Relaxed structures from a DFT study of interstitial Li near the interface of amorphous SiO2 on amorphous InGaZnO4

They can include metastable forms and reference structures, such as a clean host or a free molecule. Learned potentials proposed many of the starting structures, and made any amorphous part.

A periodic cell (Ga20In20LiO150Si35Zn20, net moment 1 μB), relaxed in r2SCAN:
246
Lattice="11 0 0 0 11 0 0 0 26.3236" pbc="T T T"
O 7.577 9.988 0.106
Si 9.241 9.995 0.099
O 4.71 10.39 0.081
O 9.791 0.491 0.248
O 6.781 1.893 0.375
O 4.673 3.715 0.527
O 1.484 7.553 0.475
Zn 8.852 2.107 0.636
Zn 0.457 5.798 0.63
O 1.938 10.732 0.571
Ga 6.266 0.185 0.739
O 2.217 2.596 0.743
In 5.352 5.783 0.889
O 9.549 6.026 0.994
O 6.595 7.463 1.142
O 9.874 9.019 1.235
In 8.555 7.475 2
Ga 0.827 8.63 1.994
Zn 2.949 3.941 2.07
In 1.947 1.05 2.229
O 9.022 3.202 2.186
O 1.034 4.756 2.235
O 6.103 10.779 2.49
O 4.284 5.386 2.662
Zn 4.695 9.343 2.717
O 2.655 8.438 2.798
Ga 10.659 3.616 2.88
O 10.876 7.429 3.13
O 0.745 10.241 3.084
O 5.992 2.842 3.153
O 3.532 10.902 3.241
O 0.399 1.989 3.259
O 3.119 2.532 3.466
Zn 7.847 2.48 3.519
Zn 3.633 6.984 3.717
O 8.122 8.523 3.745
Ga 5.57 4.52 3.775
O 7.037 5.642 3.909
Zn 7.406 10.28 3.918
In 5.037 1.195 4.005
Zn 0.747 5.892 4.016
Ga 2.26 9.836 4.117
O 5.11 8.183 4.249
O 8.563 0.813 4.26
O 10.337 4.496 4.529
In 10.654 0.607 4.66
O 2.422 6.131 4.936
Zn 6.802 7.385 4.934
In 9.922 8.188 4.855
Ga 2.582 2.223 5.218
O 1.784 0.559 5.346
O 6.112 10.856 5.276
O 4.782 4.587 5.443
In 8.382 4.932 5.425
O 7.29 3.127 5.569
O 2.676 9.01 5.68
O 10.674 9.83 5.777
O 4.29 1.904 5.921
O 8.593 6.944 5.927
Zn 4.992 9.292 5.974
O 0.203 6.973 6.1
O 10.139 1.841 6.328
O 1.875 3.576 6.289
Ga 3.18 4.994 6.293
In 7.952 1.24 6.392
Zn 10.875 3.642 6.37
Ga 1.907 7.533 6.508
Ga 5.634 3.486 6.73
O 6.199 7.922 6.937
In 1.988 10.484 7.229
O 9.459 4.75 7.317
O 3.05 6.409 7.441
O 8.204 10.444 7.387
Ga 10.01 6.61 7.524
O 6.148 1.805 7.626
O 6.611 4.892 7.641
Zn 10.064 9.804 7.649
O 4.232 10.134 7.587
Ga 4.513 0.951 7.671
O 4.016 3.91 7.903
Ga 7.526 8.8 7.872
O 2.742 1.274 8.155
O 1.57 8.61 8.155
O 9.228 8.112 8.316
Zn 10.375 1.647 8.372
Zn 5.645 6.585 8.352
O 8.499 2.2 8.464
Ga 2.403 3.038 8.454
O 0.334 10.985 8.475
Ga 7.97 4.015 8.609
O 0.563 3.24 8.759
O 0.374 6.139 8.781
Ga 6.81 1.462 9.432
In 2.287 6.962 9.397
O 4.354 7.622 9.498
O 6.844 9.11 9.574
O 5.021 0.714 9.699
Ga 10.778 4.664 9.671
In 4.757 9.606 9.74
Zn 4.843 4.111 9.842
O 6.627 3.297 9.931
O 8.943 4.891 9.941
Zn 0.935 9.655 9.984
O 3.135 3.031 10.247
O 6.275 6.092 10.422
O 3.477 5.556 10.584
O 2.843 10.12 10.746
O 7.671 0.696 10.871
In 8.37 9.617 10.879
O 10.317 10.334 10.856
In 3.153 1.126 10.99
O 1.382 8.006 11.082
Ga 7.922 5.847 11.215
O 0.535 4.973 11.333
Ga 4.774 6.733 11.313
O 9.773 2.523 11.42
Zn 2.363 4.265 11.532
O 8.963 7.301 11.656
Ga 10.581 0.901 11.821
In 7.741 2.674 11.811
O 1.278 1.607 11.972
O 4.761 8.502 12.038
In 0.134 6.912 12.341
O 5.711 2.512 12.358
Zn 10.572 3.841 12.619
O 7.607 4.654 12.592
In 2.694 8.935 12.718
O 7.571 9.476 12.804
O 3.606 1.113 13.073
O 4.567 5.729 13.082
O 9.93 0.067 13.407
O 2.182 6.872 13.389
Si 5.112 1.541 13.547
O 2.455 4.173 13.466
Zn 8.506 7.903 13.539
Ga 5.758 9.204 13.516
O 10.231 5.507 13.647
O 5.936 0.138 13.666
Zn 7.915 0.218 13.66
O 10.399 8.398 13.691
O 1.37 10.164 13.758
In 5.954 4.229 13.895
Si 3.113 5.633 13.895
In 1.901 2.041 13.995
O 8.216 2.107 14.004
Si 10.834 9.893 14.137
O 10.857 2.696 14.152
O 6.647 7.767 14.399
O 4.08 9.226 14.503
O 5.101 2.539 14.792
Si 9.459 2.554 14.974
Si 9.75 5.46 15.189
O 8.649 6.655 15.419
O 9.081 4.033 15.538
O 6.346 5.311 15.539
O 3.41 5.662 15.488
Si 6.996 6.741 15.621
O 10.373 10.035 15.703
O 2.098 2.039 15.981
O 0.029 5.696 16.136
Si 4.052 9.701 16.068
O 9.713 1.556 16.218
O 5.383 10.591 16.287
O 2.747 10.538 16.496
O 7.902 10.756 16.484
Si 9.505 0.012 16.648
Si 3.587 5.131 17.011
O 6.641 7.42 17.044
Si 2.479 1.02 17.138
O 4.394 3.756 17.06
O 4.198 8.463 17.085
Si 6.518 0.193 17.24
O 6.326 1.795 17.374
O 2.089 4.961 17.637
Si 0.577 5.533 17.631
Si 4.979 2.541 17.917
Si 5.246 7.515 17.865
O 3.804 1.431 18.002
O 4.443 6.125 17.974
O 1.292 0.938 18.238
O 9.94 10.771 18.179
O 0.57 7.029 18.272
O 10.588 4.58 18.504
O 6.473 10.564 18.738
Si 10.931 0.719 19.044
O 10.093 2.084 19.288
O 5.712 8.104 19.314
O 5.392 3.111 19.389
O 2.601 8.17 19.593
Si 1.174 7.409 19.705
Si 10.362 3.593 19.761
Si 5.869 9.624 19.893
O 4.351 10.014 20.339
O 3.153 3.978 20.434
O 0.263 0.038 20.469
O 1.411 6.044 20.523
O 0.177 8.393 20.523
Si 4.742 3.861 20.643
O 0.682 3.534 20.681
O 9.151 4.115 20.732
O 5.26 5.389 20.839
Si 3.34 8.872 20.86
Si 1.815 4.589 21.064
Si 0.61 9.734 21.337
O 6.735 9.748 21.25
O 4.081 7.705 21.725
O 2.183 9.61 21.723
O 5.043 3.033 21.998
Si 5.038 6.442 22.044
Si 8.877 3.927 22.312
O 6.525 6.946 22.392
O 7.62 2.959 22.559
O 1.942 4.763 22.66
O 10.826 9.835 22.737
O 6.084 0.808 22.848
O 8.953 7.977 22.834
Si 6.729 10.326 22.781
Si 6.152 2.406 22.98
O 10.223 3.397 23.045
O 8.555 5.358 23.076
Si 7.876 6.846 23.227
O 8.309 10.525 23.154
O 4.387 5.632 23.318
Si 9.441 9.415 23.417
O 6.012 9.345 23.826
Si 2.911 5.192 23.861
O 5.802 2.865 24.494
Si 10.626 3.441 24.619
O 2.325 6.506 24.618
O 2.952 3.862 24.805
O 7.591 6.933 24.828
O 0.797 2.315 24.899
O 3.101 1.073 25.045
O 9.745 9.357 25.007
O 2.819 9.197 25.073
O 10.982 4.921 25.192
O 9.212 3.145 25.378
Si 2.362 2.501 25.459
In 8.726 5.26 25.64
In 6.151 8.428 25.627
Li 0.419 0.48 25.67
Si 2.707 7.672 25.685
Si 3.174 10.613 25.841
Si 5.988 3.207 26.065
O 4.246 7.32 26.176
O 6.894 4.559 26.273

A periodic cell (Ga20In20LiO150Si35Zn20, charge +1), relaxed in r2SCAN:
246
Lattice="11 0 0 0 11 0 0 0 26.3236" pbc="T T T"
O 6.847 4.497 0.012
Si 9.331 10.046 0.125
O 4.728 10.237 0.056
Li 1.13 4.269 0.159
O 7.628 9.874 0.184
O 6.662 1.838 0.394
O 9.732 0.52 0.505
O 4.579 3.71 0.536
Zn 8.786 2.107 0.637
O 2.032 2.498 0.632
O 1.555 7.521 0.565
Ga 6.285 0.088 0.716
O 2.083 10.409 0.81
In 5.349 5.762 0.871
O 9.335 6.099 1.092
O 6.382 7.563 1.176
O 9.983 8.996 1.208
Zn 0.185 6.328 1.396
In 8.35 7.739 1.785
Ga 1.135 8.864 1.893
Zn 3.087 3.865 2.012
O 1.038 4.671 2.062
In 1.925 1.037 2.202
O 9.049 3.25 2.167
O 6.124 10.759 2.492
O 4.34 5.397 2.673
Zn 4.724 9.354 2.72
O 2.855 8.508 2.831
Ga 10.696 3.6 2.872
O 6.02 2.854 3.148
O 0.219 7.44 3.084
O 0.819 10.264 3.155
O 0.442 2 3.306
O 3.575 10.972 3.281
O 3.123 2.546 3.427
Zn 7.884 2.502 3.495
O 8.189 8.565 3.665
Ga 5.609 4.527 3.795
Zn 3.734 7.007 3.759
O 7.058 5.645 3.935
Zn 7.462 10.313 3.907
In 5.097 1.204 4.018
O 8.601 0.851 4.248
Ga 2.347 9.905 4.183
Zn 0.799 5.886 4.253
O 5.21 8.215 4.299
O 10.405 4.508 4.507
In 10.682 0.619 4.683
In 10.022 8.18 4.679
Zn 6.891 7.404 4.936
O 2.541 6.128 4.959
Ga 2.607 2.228 5.192
O 6.204 10.891 5.296
O 1.808 0.563 5.388
In 8.433 4.936 5.4
O 4.822 4.567 5.455
O 7.337 3.141 5.557
O 2.736 9.024 5.709
O 10.615 9.812 5.715
O 8.702 6.965 5.808
O 4.306 1.891 5.904
O 0.286 6.995 6.037
Zn 5.087 9.309 6.005
O 10.16 1.843 6.342
O 1.908 3.589 6.259
Ga 3.241 4.984 6.335
In 7.976 1.247 6.386
Zn 10.919 3.625 6.44
Ga 1.98 7.55 6.535
Ga 5.694 3.51 6.744
O 6.291 7.934 6.961
O 9.498 4.783 7.277
In 2.061 10.493 7.272
O 3.098 6.412 7.468
Ga 10.062 6.634 7.457
O 8.24 10.5 7.463
O 6.18 1.838 7.616
O 6.654 4.92 7.639
Zn 10.107 9.803 7.603
O 4.295 10.152 7.593
Ga 4.552 0.975 7.681
O 4.045 3.908 7.905
Ga 7.579 8.842 7.915
O 1.598 8.616 8.146
O 2.782 1.288 8.174
O 9.278 8.113 8.258
Zn 10.383 1.632 8.4
Zn 5.705 6.627 8.396
O 8.528 2.234 8.465
Ga 2.43 3.047 8.471
O 0.363 10.982 8.454
Ga 7.99 4.038 8.625
O 0.58 3.264 8.721
O 0.421 6.149 8.722
Ga 6.849 1.482 9.431
In 2.313 6.983 9.413
O 4.378 7.655 9.508
Ga 10.803 4.702 9.647
O 6.888 9.102 9.614
O 5.058 0.733 9.691
In 4.803 9.628 9.785
O 6.651 3.316 9.928
Zn 4.868 4.126 9.871
O 8.971 4.945 9.916
Zn 0.945 9.681 10.004
O 3.153 3.051 10.252
O 6.285 6.104 10.419
O 3.499 5.572 10.581
O 2.861 10.142 10.741
O 10.326 10.377 10.838
O 7.688 0.71 10.871
In 8.39 9.643 10.943
In 3.166 1.146 11
O 1.392 8.027 11.076
Ga 7.939 5.866 11.217
O 0.552 5.001 11.309
Ga 4.789 6.749 11.332
O 9.777 2.551 11.402
Zn 2.377 4.288 11.535
O 8.963 7.331 11.657
Ga 10.584 0.933 11.829
In 7.746 2.671 11.837
O 1.285 1.636 11.958
O 4.776 8.527 12.043
O 5.705 2.52 12.345
In 0.148 6.933 12.346
Zn 10.581 3.864 12.602
O 7.608 4.666 12.579
In 2.704 8.957 12.742
O 7.585 9.489 12.856
O 3.606 1.123 13.074
O 4.573 5.744 13.079
O 9.924 0.082 13.394
O 2.192 6.889 13.383
Si 5.113 1.554 13.545
O 2.455 4.191 13.46
Ga 5.759 9.216 13.545
O 10.223 5.524 13.623
Zn 8.513 7.9 13.567
O 5.933 0.149 13.662
Zn 7.91 0.22 13.745
O 10.41 8.416 13.678
O 1.366 10.194 13.75
In 5.962 4.243 13.902
Si 3.118 5.646 13.899
In 1.899 2.054 13.994
O 8.213 2.12 14.001
O 10.852 2.706 14.132
Si 10.83 9.913 14.133
O 6.628 7.761 14.402
O 4.071 9.231 14.514
O 5.111 2.555 14.786
Si 9.462 2.568 14.968
Si 9.751 5.474 15.172
O 8.647 6.67 15.399
O 9.08 4.049 15.52
O 6.358 5.308 15.549
O 3.419 5.661 15.488
Si 6.991 6.745 15.63
O 10.341 10.045 15.689
O 2.103 2.044 15.971
O 0.04 5.702 16.101
Si 4.036 9.709 16.085
O 9.708 1.563 16.205
O 5.36 10.615 16.279
O 2.721 10.535 16.503
O 7.875 10.784 16.475
Si 9.483 0.023 16.647
Si 3.578 5.124 17.016
Si 2.451 1.022 17.139
O 4.383 3.748 17.071
O 6.637 7.422 17.05
O 4.203 8.475 17.103
Si 6.489 0.196 17.255
O 6.297 1.795 17.421
O 2.074 4.952 17.622
Si 0.563 5.524 17.608
Si 5.241 7.509 17.877
O 3.767 1.425 18.017
Si 4.942 2.536 17.951
O 4.436 6.12 17.972
O 1.24 0.966 18.21
O 9.912 10.767 18.174
O 0.556 7.014 18.25
O 10.552 4.571 18.453
O 6.428 10.531 18.735
Si 10.892 0.735 19.036
O 10.02 2.085 19.256
O 5.707 8.071 19.335
O 5.316 3.102 19.435
O 2.584 8.091 19.619
Si 10.287 3.598 19.718
Si 1.117 7.403 19.698
Si 5.84 9.596 19.907
O 3.078 4.082 20.405
O 0.124 8.441 20.44
O 4.32 9.951 20.368
O 0.255 0.076 20.461
O 0.607 3.524 20.64
O 1.252 6.058 20.577
Si 4.646 3.858 20.675
O 9.063 4.143 20.662
O 5.256 5.346 20.93
Si 3.299 8.816 20.887
Si 1.708 4.597 21.055
Si 0.565 9.745 21.305
O 6.717 9.751 21.254
O 2.13 9.573 21.715
O 4.016 7.65 21.785
O 4.826 2.985 22.032
Si 4.961 6.385 22.13
Si 8.741 3.947 22.233
O 7.408 3.078 22.456
O 6.411 6.912 22.583
O 1.822 4.685 22.662
O 10.756 9.809 22.682
O 6.032 0.827 22.835
Si 6.703 10.355 22.773
O 10.033 3.275 22.941
O 8.845 8.008 22.924
Si 6.016 2.424 22.965
O 8.532 5.369 23.054
O 8.268 10.572 23.168
Si 7.83 6.825 23.312
O 4.258 5.537 23.362
Si 9.4 9.457 23.434
O 5.974 9.387 23.826
Si 2.803 5.014 23.875
O 5.707 2.863 24.505
Si 10.418 3.223 24.511
O 0.641 2.164 24.734
O 2.804 3.638 24.775
O 2.2 6.249 24.764
O 7.583 6.864 24.933
O 9.747 9.438 25.008
O 2.963 0.83 25.095
O 2.784 9.018 25.067
O 10.806 4.654 25.215
Si 2.155 2.232 25.338
O 8.979 2.983 25.266
In 6.076 8.41 25.567
In 8.745 5.148 25.7
Si 2.677 7.498 25.682
Si 3.137 10.394 25.883
Si 5.905 3.162 26.078
O 4.243 7.165 26.064

A periodic cell (Ga20In20LiO150Si35Zn20, charge +1), relaxed in r2SCAN:
246
Lattice="11 0 0 0 11 0 0 0 26.3236" pbc="T T T"
O 7.573 9.982 0.125
Si 9.239 10.004 0.102
O 4.705 10.372 0.102
O 9.784 0.5 0.261
O 6.764 1.893 0.392
O 4.672 3.737 0.539
O 1.488 7.544 0.5
Zn 8.842 2.114 0.642
Zn 0.444 5.795 0.636
O 1.933 10.711 0.59
Ga 6.258 0.182 0.744
O 2.224 2.588 0.75
In 5.362 5.783 0.893
O 9.53 6.031 0.99
O 6.594 7.463 1.147
O 9.879 9.027 1.236
In 8.56 7.496 1.977
Ga 0.839 8.636 1.996
Zn 2.952 3.938 2.069
In 1.936 1.05 2.229
O 9.016 3.194 2.202
O 1.025 4.749 2.24
O 6.091 10.774 2.496
O 4.29 5.392 2.665
Zn 4.673 9.355 2.733
O 2.672 8.448 2.807
Ga 10.653 3.611 2.89
O 10.881 7.431 3.126
O 0.742 10.237 3.09
O 5.982 2.834 3.158
O 0.394 1.985 3.269
O 3.52 10.914 3.252
O 3.11 2.536 3.472
Zn 7.839 2.477 3.531
Zn 3.631 6.985 3.732
O 8.121 8.524 3.723
Ga 5.56 4.51 3.783
O 7.026 5.629 3.91
Zn 7.395 10.276 3.926
In 5.028 1.194 4.015
Zn 0.737 5.888 4.022
Ga 2.251 9.847 4.133
O 8.552 0.807 4.271
O 5.113 8.179 4.25
O 10.323 4.496 4.532
In 10.646 0.607 4.668
In 9.916 8.183 4.845
O 2.416 6.124 4.933
Zn 6.8 7.382 4.93
Ga 2.576 2.219 5.225
O 6.094 10.844 5.273
O 1.778 0.553 5.354
O 4.774 4.585 5.446
In 8.368 4.93 5.434
O 7.286 3.123 5.562
O 2.675 9.005 5.683
O 10.66 9.823 5.763
O 4.286 1.904 5.922
O 8.578 6.945 5.895
Zn 4.986 9.285 5.987
O 0.194 6.97 6.089
O 10.137 1.843 6.33
O 1.866 3.579 6.28
Ga 3.171 4.992 6.298
In 7.958 1.252 6.408
Zn 10.871 3.644 6.385
Ga 1.895 7.533 6.512
Ga 5.622 3.486 6.738
O 6.2 7.924 6.944
In 1.994 10.48 7.243
O 9.453 4.757 7.307
O 3.038 6.41 7.44
O 8.208 10.438 7.362
Ga 10.016 6.605 7.525
O 6.144 1.808 7.624
O 6.612 4.894 7.628
Zn 10.068 9.797 7.645
O 4.226 10.134 7.593
Ga 4.509 0.951 7.683
O 4.007 3.912 7.902
Ga 7.522 8.81 7.881
O 2.734 1.282 8.142
O 1.55 8.607 8.145
O 9.224 8.106 8.29
Zn 10.37 1.645 8.386
Zn 5.653 6.593 8.372
O 8.495 2.208 8.46
Ga 2.396 3.04 8.463
O 0.328 10.983 8.469
Ga 7.958 4.02 8.618
O 0.554 3.247 8.749
O 0.378 6.132 8.773
Ga 6.794 1.475 9.44
In 2.281 6.972 9.401
O 4.346 7.633 9.496
O 6.848 9.127 9.58
O 5.008 0.721 9.695
Ga 10.772 4.667 9.678
In 4.756 9.611 9.768
O 6.617 3.308 9.926
Zn 4.831 4.113 9.86
O 8.937 4.915 9.927
Zn 0.92 9.669 10.004
O 3.123 3.035 10.248
O 6.267 6.104 10.413
O 3.472 5.559 10.578
O 2.831 10.131 10.745
O 7.657 0.705 10.865
In 8.357 9.637 10.915
O 10.3 10.361 10.851
In 3.137 1.135 11.008
O 1.372 8.014 11.077
Ga 7.914 5.857 11.216
O 0.528 4.983 11.334
Ga 4.766 6.738 11.321
O 9.759 2.54 11.415
Zn 2.355 4.274 11.537
O 8.946 7.317 11.656
Ga 10.567 0.92 11.836
In 7.729 2.666 11.834
O 1.265 1.625 11.975
O 4.757 8.517 12.031
O 5.693 2.517 12.348
In 0.128 6.924 12.35
Zn 10.555 3.857 12.624
O 7.594 4.658 12.583
In 2.688 8.945 12.733
O 7.567 9.489 12.834
O 3.591 1.121 13.08
O 4.56 5.74 13.075
O 9.912 0.075 13.41
O 2.178 6.883 13.384
Si 5.1 1.551 13.547
O 2.448 4.185 13.466
Ga 5.747 9.212 13.528
O 10.22 5.522 13.649
Zn 8.498 7.904 13.554
O 5.923 0.148 13.666
Zn 7.901 0.216 13.74
O 10.392 8.41 13.688
O 1.357 10.18 13.747
In 5.948 4.241 13.903
Si 3.107 5.643 13.897
In 1.889 2.056 14.006
O 8.203 2.118 14.013
O 10.842 2.705 14.148
Si 10.823 9.905 14.14
O 6.623 7.762 14.392
O 4.067 9.232 14.504
O 5.094 2.553 14.788
Si 9.45 2.569 14.981
Si 9.741 5.477 15.194
O 8.636 6.672 15.412
O 9.071 4.049 15.537
O 6.342 5.315 15.547
O 3.408 5.67 15.487
Si 6.981 6.75 15.625
O 10.363 10.048 15.705
O 2.086 2.054 15.987
O 0.017 5.712 16.141
Si 4.038 9.709 16.073
O 9.707 1.57 16.221
O 5.375 10.593 16.284
O 2.733 10.551 16.49
O 7.891 10.775 16.465
Si 9.495 0.025 16.651
Si 3.578 5.137 17.014
O 6.627 7.436 17.042
Si 2.464 1.029 17.142
O 4.383 3.761 17.062
O 4.182 8.471 17.09
Si 6.507 0.199 17.24
O 6.311 1.799 17.377
O 2.079 4.971 17.634
Si 0.567 5.543 17.637
Si 4.965 2.546 17.923
Si 5.233 7.525 17.869
O 3.789 1.436 18.006
O 4.436 6.131 17.975
O 1.271 0.946 18.236
O 9.918 10.784 18.184
O 0.56 7.036 18.282
O 10.58 4.587 18.51
O 6.471 10.564 18.735
Si 10.914 0.73 19.049
O 10.077 2.095 19.299
O 5.703 8.11 19.319
O 5.377 3.114 19.396
O 2.593 8.172 19.603
Si 1.162 7.416 19.716
Si 10.353 3.604 19.769
Si 5.86 9.631 19.895
O 4.343 10.021 20.341
O 3.144 3.993 20.447
O 0.253 0.048 20.472
O 1.393 6.052 20.541
O 0.167 8.403 20.532
Si 4.733 3.868 20.65
O 0.672 3.54 20.69
O 9.146 4.133 20.747
O 5.258 5.394 20.848
Si 3.332 8.88 20.865
Si 1.802 4.597 21.074
Si 0.604 9.745 21.338
O 6.72 9.756 21.259
O 4.074 7.713 21.735
O 2.176 9.619 21.729
O 5.035 3.04 22.008
Si 5.029 6.448 22.047
Si 8.871 3.934 22.323
O 6.517 6.952 22.405
O 7.613 2.967 22.572
O 1.93 4.765 22.675
O 10.819 9.849 22.742
Si 6.716 10.333 22.788
O 6.075 0.816 22.87
O 8.95 7.979 22.852
Si 6.145 2.415 22.987
O 10.217 3.402 23.058
O 8.548 5.359 23.112
Si 7.867 6.853 23.237
O 8.295 10.525 23.168
O 4.381 5.637 23.328
Si 9.435 9.424 23.419
O 5.997 9.355 23.841
Si 2.911 5.179 23.867
O 5.799 2.879 24.506
Si 10.62 3.438 24.628
O 2.328 6.478 24.658
O 2.955 3.841 24.806
O 7.576 6.942 24.841
O 0.788 2.309 24.915
O 9.748 9.375 25.012
O 3.091 1.055 25.061
O 2.818 9.179 25.09
O 10.973 4.917 25.211
O 9.203 3.147 25.388
Si 2.356 2.488 25.462
Li 0.397 0.462 25.633
In 8.72 5.261 25.622
In 6.146 8.431 25.628
Si 2.71 7.657 25.704
Si 3.168 10.596 25.855
Si 5.984 3.214 26.074
O 4.253 7.317 26.199
O 6.9 4.559 26.299

A periodic cell (Ga20In20LiO150Si35Zn20, charge +1), relaxed in r2SCAN:
246
Lattice="11 0 0 0 11 0 0 0 26.3236" pbc="T T T"
O 6.998 4.497 0.037
Si 9.323 10.083 0.097
O 4.72 10.246 0.078
O 7.63 9.967 0.202
Li 2.953 3.969 0.331
O 9.777 0.555 0.422
O 6.71 1.864 0.363
O 4.712 3.816 0.428
O 2.096 2.354 0.537
Zn 8.833 2.146 0.573
Zn 0.449 5.772 0.558
O 1.599 7.409 0.589
Ga 6.255 0.139 0.714
O 2.078 10.354 0.812
O 9.576 6.022 0.942
In 5.527 5.761 0.973
O 6.732 7.449 1.165
O 10.038 9.049 1.16
In 8.714 7.564 1.92
Ga 0.946 8.763 1.889
In 1.898 1.055 2.149
O 9.018 3.231 2.158
O 1.01 4.724 2.178
O 6.033 10.801 2.491
O 4.417 5.469 2.733
Zn 4.59 9.418 2.711
Ga 10.646 3.616 2.858
O 2.715 8.491 2.878
Zn 2.729 4.402 3.075
O 10.902 7.516 3.094
O 6.004 2.858 3.158
O 0.726 10.273 3.152
O 3.483 0.006 3.316
O 0.433 2.023 3.291
Zn 7.862 2.471 3.464
O 3.091 2.595 3.543
O 8.148 8.559 3.686
Ga 5.638 4.524 3.833
Zn 3.67 7.062 3.832
Zn 7.39 10.303 3.85
In 5.046 1.231 4.026
O 7.075 5.659 3.958
Zn 0.599 6 4.093
O 8.563 0.824 4.238
Ga 2.236 9.902 4.175
O 5.139 8.262 4.291
O 10.328 4.496 4.522
O 2.462 5.731 4.611
In 10.647 0.633 4.653
In 9.935 8.279 4.801
Zn 6.85 7.426 4.898
Ga 2.58 2.181 5.276
O 6.176 10.907 5.287
O 1.751 0.553 5.426
In 8.391 4.933 5.449
O 4.802 4.588 5.476
O 7.282 3.145 5.571
O 2.638 9.01 5.704
O 10.601 9.877 5.82
O 8.672 6.965 5.878
O 4.29 1.882 5.955
O 0.266 6.988 6.012
Zn 5.065 9.334 6.004
O 10.12 1.854 6.325
O 1.878 3.547 6.344
Ga 3.16 4.981 6.271
In 7.936 1.247 6.368
Zn 10.883 3.638 6.368
Ga 1.818 7.682 6.659
Ga 5.649 3.518 6.775
O 6.267 7.942 6.939
O 9.495 4.776 7.305
O 2.976 6.445 7.321
In 2.018 10.543 7.299
Ga 10.012 6.638 7.454
O 8.166 10.527 7.512
O 6.161 1.845 7.638
O 6.656 4.921 7.649
O 4.242 10.143 7.585
Ga 4.548 0.956 7.715
Zn 10.043 9.895 7.699
O 4.02 3.971 7.918
Ga 7.552 8.835 7.912
O 2.783 1.303 8.218
O 1.575 8.673 8.241
O 9.268 8.143 8.265
Zn 10.381 1.693 8.39
Zn 5.737 6.61 8.396
O 0.348 0.038 8.505
O 8.516 2.232 8.465
Ga 2.419 3.073 8.471
Ga 7.978 4.026 8.644
O 0.402 6.184 8.719
O 0.58 3.277 8.771
Ga 6.861 1.456 9.425
In 2.312 6.952 9.417
O 4.363 7.612 9.453
Ga 10.79 4.725 9.639
O 6.863 9.044 9.622
O 5.065 0.691 9.691
In 4.783 9.587 9.785
O 6.647 3.294 9.939
Zn 4.868 4.108 9.886
O 8.96 4.947 9.925
Zn 0.936 9.669 10.044
O 3.163 3.046 10.261
O 6.272 6.076 10.429
O 3.473 5.564 10.589
O 2.859 10.12 10.745
O 7.687 0.676 10.867
O 10.307 10.333 10.858
In 3.149 1.13 10.978
In 8.367 9.604 10.95
O 1.402 8.002 11.089
Ga 7.927 5.846 11.236
O 0.542 4.998 11.306
Ga 4.779 6.715 11.341
O 9.759 2.526 11.405
Zn 2.357 4.262 11.539
O 8.949 7.316 11.665
Ga 10.565 0.907 11.825
In 7.735 2.637 11.847
O 1.269 1.61 11.945
O 4.773 8.498 12.022
O 5.697 2.498 12.344
In 0.151 6.916 12.357
Zn 10.569 3.844 12.59
O 7.602 4.637 12.588
In 2.703 8.937 12.745
O 7.586 9.471 12.875
O 3.593 1.098 13.056
O 4.571 5.71 13.072
O 9.917 0.065 13.405
O 2.195 6.868 13.39
Si 5.098 1.525 13.535
O 2.447 4.169 13.464
Ga 5.76 9.186 13.536
O 10.222 5.503 13.619
Zn 8.518 7.88 13.577
O 5.922 0.124 13.652
O 10.414 8.4 13.684
O 1.365 10.184 13.743
Zn 7.901 0.197 13.785
In 5.957 4.209 13.912
Si 3.117 5.621 13.898
In 1.887 2.018 13.985
O 8.205 2.102 14.017
O 10.847 2.688 14.121
Si 10.831 9.899 14.136
O 6.617 7.715 14.384
O 4.076 9.197 14.504
O 5.092 2.521 14.78
Si 9.464 2.552 14.972
Si 9.761 5.457 15.172
O 8.651 6.651 15.391
O 9.095 4.033 15.528
O 3.439 5.646 15.48
O 6.368 5.275 15.555
Si 6.995 6.716 15.621
O 10.361 10.029 15.697
O 2.082 2 15.963
O 0.055 5.701 16.092
Si 4.046 9.671 16.078
O 9.719 1.548 16.208
O 5.376 10.567 16.271
O 7.887 10.765 16.449
O 2.731 10.498 16.488
Si 9.495 0.007 16.648
O 4.38 3.719 17.047
Si 3.599 5.108 17.007
O 6.652 7.407 17.037
Si 2.451 0.982 17.127
O 4.209 8.435 17.093
Si 6.501 0.167 17.242
O 6.3 1.765 17.391
O 2.097 4.96 17.616
Si 0.581 5.514 17.598
Si 4.944 2.506 17.923
Si 5.261 7.486 17.872
O 3.773 1.393 17.991
O 4.471 6.087 17.966
O 1.253 0.907 18.21
O 9.904 10.753 18.179
O 0.541 6.992 18.266
O 10.593 4.529 18.424
O 6.457 10.511 18.726
Si 10.902 0.704 19.042
O 10.057 2.068 19.262
O 5.729 8.055 19.325
O 5.322 3.076 19.4
O 2.577 8.085 19.59
Si 10.336 3.583 19.707
Si 1.119 7.384 19.707
Si 5.854 9.582 19.899
O 4.325 9.935 20.325
O 3.11 4.063 20.443
O 0.252 0.048 20.469
O 0.134 8.417 20.465
O 0.648 3.516 20.642
O 9.112 4.16 20.623
O 1.282 6.044 20.59
Si 4.688 3.842 20.651
O 5.295 5.335 20.869
Si 3.308 8.801 20.853
Si 1.741 4.589 21.084
Si 0.588 9.726 21.318
O 6.7 9.739 21.261
O 4.01 7.62 21.74
O 2.159 9.565 21.697
O 4.922 2.978 22.002
Si 4.987 6.375 22.067
Si 8.796 3.969 22.195
O 7.522 3.012 22.396
O 6.427 6.956 22.469
O 1.865 4.703 22.697
O 10.816 9.794 22.717
O 8.872 8.024 22.84
Si 6.74 10.345 22.781
O 6.061 0.814 22.858
Si 6.114 2.414 22.928
O 10.123 3.414 22.927
O 8.506 5.389 22.989
O 8.323 10.596 23.085
Si 7.829 6.864 23.216
O 4.327 5.503 23.308
Si 9.417 9.461 23.401
Si 2.914 4.93 23.881
O 6.093 9.366 23.876
O 5.862 2.926 24.45
Si 10.533 3.34 24.491
O 0.659 2.181 24.624
O 2.921 3.5 24.714
O 7.59 6.881 24.833
O 2.437 6.09 24.939
O 2.906 0.695 24.982
O 9.672 9.406 24.99
O 2.84 8.92 25.096
O 10.938 4.79 25.161
Si 2.143 2.117 25.259
O 9.104 3.094 25.251
In 8.759 5.228 25.577
In 6.236 8.417 25.657
Si 2.811 7.44 25.79
Si 3.125 10.334 25.882
Si 6.025 3.216 26.025
O 4.373 7.219 26.254
